Simulation summary

Q: What does DFT-r2SCAN give for tetragonal (P42/nmc) ZrO2 with Sr on 3.12% of the cation sites and compensating vacancies on 1.56% of the O sites (clamped to the polar phase's (001) plane at -1% biaxial strain, in its own lowest orientation, one quasi-random Zr31SrO63 cell) (remark: the same calculation in r2SCAN+rVV10 missed its lab check)?
A: The ΔE relative to the polar Pca2_1 film is 24.1 meV per formula unit.